Calculated properties

α-cristobalite SiO2(101) with 4.9 single silanols per nm², reaction O-AlMeCl* + N2O → O-AlCl(OMe)* + N2 (oxidant's insertion; following O-H* + AlMe2Cl → O-AlMeCl* + CH4; the grafted Al is bonded to one O and one OH of the surface), 1.63 nm² cell by rev-vdW-DF2//r²SCAN+rVV10 (remark: not checked against measurements) → activation barrier (from the adsorbed state) 1.62 eV, transition-state energy (relative to the separated reactants) 1.39 eV, reverse barrier (from the adsorbed products) 4.67 eV, overall barrier (largest rise from any state to a later one, desorption included) 1.62 eV